Computed values

optB88-vdW//rev-vdW-DF2 gives CH2CC on O/Ru(0001) at an O precoverage of 3.9 atoms/nm² (slab cell with a surface area of 1.02 nm²) (remark: the same calculation in rev-vdW-DF2 missed its lab check on clean surfaces) a formation energy (against CH4(g) and H2(g)) of 3.59 eV and a change in adsorption energy from the clean surface (positive if weaker) of 0.48 eV. optB88-vdW//rev-vdW-DF2 predicts that NH2NH adsorbed on the Mo(110) surface precovered with 1.7 × 10^14 (CH3)3CN/cm² (slab cell with a surface area of 1.75 nm²) (remark: the same calculation in rev-vdW-DF2 missed its lab check on clean surfaces) has a formation energy (against NH3(g) and H2(g)) of -0.36 eV.